Computed values

| Crystal | Symmetry | System | Method | Surface energy [J/m²] |
|---|---|---|---|---|
| thenardite (sodium sulfate) | - | (010) surface, 9.5 Å thick | MACE-MPA-0 (machine-learned potential) | 0.46 |
| Fe$_2$ThCSi(100) | Cmcm | 3.9 Å thick | MACE-MPA-0 (machine-learned potential) | 1.78 |